Computed values

Compound & Functional & Remark & Gibbs adsorption energy within the harmonic approximation at 200 °C and 10 Pa [eV] & Gibbs adsorption energy within the harmonic approximation at 300 °C and 10 Pa [eV] & Gibbs adsorption energy within the harmonic approximation at 400 °C and 10 Pa [eV] \\
\hline
Zn(N(CH3)2)(C2H5) adsorbed on Mo(110) & rev-vdW-DF2 & this method missed its lab check on binding energies & -1.34 & -1.08 & -0.81 \\
cyclo[CH2CH2CH2CHCH] adsorbed on Mo/Si-terminated tetragonal MoSi2(110) & r2SCAN+rVV10//rev-vdW-DF2 & the same calculation in rev-vdW-DF2 missed its lab check on binding energies & 0.03 & 0.32 & 0.60 \\
CH3CH(CH3)NCHCH3 surface species on a CoSi2(111) slab with silicon termination & rev-vdW-DF2 & this method missed its lab check on binding energies & 0.26 & 0.56 & 0.86 \\
CH3NC(CH3)NCH2 adsorbed on the Ru(10-11) surface & r2SCAN+rVV10//rev-vdW-DF2 & the same calculation in rev-vdW-DF2 missed its lab check on binding energies & -2.74 & -2.44 & -2.15 \\
SiH3I/C49-TiSi2(021) (Si-terminated, a < c < b) & r2SCAN+rVV10//rev-vdW-DF2 & the same calculation in rev-vdW-DF2 missed its lab check on binding energies; some starts fell apart, so it may be short-lived & 0.85 & 1.09 & 1.33 \\
BH3 adsorbed on the Ir(211) surface & optB88-vdW//rev-vdW-DF2 & the same calculation in rev-vdW-DF2 missed its lab check on binding energies; some starts fell apart, so it may be short-lived & -1.08 & -0.84 & -0.60 \\
RuI3 surface species on a RuAl(100) slab with aluminum termination & r2SCAN+rVV10//rev-vdW-DF2 & the same calculation in rev-vdW-DF2 missed its lab check on binding energies; some starts fell apart, so it may be short-lived & -3.80 & -3.50 & -3.21 \\